Computed values

compound  symmetry  system  theory  remark  result
hydroxylated α-cristobalite SiO2(101) (single silanols, 4.9 OH/nm²)  -  N atom (in C4H12N2Sb; bonded to 2 C and Sb; one of 2 alike) of the adsorbed product of the step O-H* + Sb(NMe2)3 → O-Sb(NMe2)2* + HNMe2, coverage 0.61 per nm²  HSE06 ΔSCF on r²SCAN+rVV10 geometries  its lab check passed, but had no case like this; the product may have lower forms; less sure, as electrons probably drifted into a level that the hole pulls down  N 1s core-level binding energy (CLBE, from the surface's pre-adsorption vacuum level, aligned to one measured peak) 403.91 eV
indium monophosphide  -  S–vacancy complex (S_P–V_P), charge +1, spin 1/2, about C1 symmetry, nucleus: In with 2 P at 2.63 to 2.71 Å and 2 In at 3.22 to 3.23 Å, 3.22 Å from the atom with the most spin  DD-PBE0 on HSE06 geometries  this charge is never the stable one  site spin magnetisation (Voronoi-cell integration) 0.149 electrons
amorphous In-Ga oxide (In:Ga = 1:1)  -  O atom (bonded to 2 In and 1 Ga at 1.84 to 2.13 Å), defect-free, quenched sample 5  HSE06 on r²SCAN geometries  such values missed their lab check; a learned potential made the glass  ¹⁷O quadrupolar coupling constant C_Q 5.73 MHz
ordered Ga0.5Al0.5Sb  P-4m2, #115  substitutional Ir impurity at the Ga site (Ir_Ga), an ordered alloy, in the growth that favours it most, with chemical potentials relative to the elements of -1.59 eV for Ir and -0.41 eV for Ga  r²SCAN+rVV10 with HSE06 band edges  the defect may not keep this charge in a larger cell; not checked against measurements  defect formation energy at the valence band maximum (q = +2) 3.44 eV
clean Si(001)-2×1, with its top layer of Sb  -  reaction Pb (adatom) + Sb (top layer) → Pb (top layer) + Sb (adatom) (incorporation of an adatom), 2.36 nm² cell  RPBE//r²SCAN+rVV10  not checked against measurements; includes a rearrangement of the surface  incorporation energy, with negative values meaning that incorporation is favored 0.78 eV
gaseous Os2(C5Me5)2H4 in the saturated vapor over solid Os2(C5Me5)2H4  -  molecular crystal, space group P2/c, 2 formula units per primitive cell  rev-vdW-DF2  this method missed its lab check on differences between like compounds; melting and decomposition are ignored; this method overstates metal-organics' vapor pressures, on average over tenfold; a very soft mode may overstate the entropy and pressure; this functional's sublimation energies depend on the pseudopotentials  mole fraction in the saturated vapor at a total pressure of 1 Torr 1
pristine Ru(0001)  -  band of the antisymmetric N-C stretch of CH3 bonded to N (the highest in wavenumber of 3 such; one mode per cell) at the reacting site after the step Ti(NMe2)4 → Ti(NMe2)3* + NMe2*, 1.0 nm² cell  r²SCAN+rVV10  the product may have lower forms  avg. bond length (stretching bonds) 1.444 Å; Cartesian interatomic force constant along the bond 20.3 eV/Å²
isolated slab with 2 metal-atom layers built from bulk ferroelectric Pca21 HfO2 in the (111) orientation  -  polar axis c, with 4 × (O replaced by 2 F) on each face per 45 Å² cell  PBEsol on r²SCAN+rVV10 geometries  not checked against measurements; includes the effect of the field from its faces' net charge; it may have no barrier to the lower form; only metastable  area-normalized excess energy ΔE/2A (average of both faces, relative to the crystal and free HF and H2O at 0 K) -0.616 J m⁻²; relative energy (references: monoclinic P21/c bulk, free HF and free H2O, 0 K) -372.0 meV per cation; total-energy change per oxygen atom of the bare film replaced by 2 F, with uptake of HF and release of H2O (exothermic if negative) -1.332 eV
interstitial H in amorphous In-W-Zn oxide (In:W:Zn = 3:1:2)  -  155-atom sample no. 6  HSE06 (relaxed in HSE06)  a learned potential made the glass; the activation energy is too high, to judge by measurements on In-Ga-Zn oxides  effective long-range hopping barrier with the deepest site as energy zero, charge +1 1.24 eV
amorphous InGaZnO_x (In/Ga/Zn molar ratio 1/3/6)  -  Ga atom (with a share of the trapped electrons; neighbours O at 1.88, 1.88 and 1.93 Å; nearest metal Zn at 2.52 Å; 1.69 Å from the defect) at an O vacancy holding one H (charge -1; as H on metal; the missing O was bonded to 1 Ga and 3 Zn; nearest metals Zn at 1.5 Å, Ga at 1.7 Å, Zn at 2.0 Å, Zn at 2.3 Å and Ga at 3.4 Å)  HSE06 ΔSCF on r²SCAN geometries  not checked against measurements; a learned potential made the glass; metals trap two of the electrons, and in HSE06 such forms are almost never as stable as charge +1; without the cell's charged background, about 0.2 eV higher per unit of positive charge  E_B(Ga 2p) − ⟨E_B(Ga 2p, defect-free film)⟩ -0.67 eV
amorphous Ti54Si36C10  -  melt-quenched  PBEsol  some light atoms bonded to each other; a learned potential made the glass  d_min(C–C) 1.45 Å; shortest C–Si distance 1.83 Å; shortest C–Ti distance 1.99 Å; d_min(Si–Si) 2.29 Å; shortest Si–Ti distance 2.33 Å; d_min(Ti–Ti) 2.45 Å
the aqueous conversion of [TaO(C2O4)(OH)3]²⁻ (distorted octahedral, singlet, ligand bound by 2 carboxyl O) to [Ta(C2O4)(OH)5]²⁻ (pentagonal bipyramidal, singlet, ligand bound by 2 carboxyl O)  -  balanced by liquid water; ligand, in any protonation state: oxalate  r²SCAN-D4/SMD//B3LYP-D4 with no outer waters  not checked against measurements  Gibbs energy change under standard-state conditions at 25 °C 21.6 kJ/mol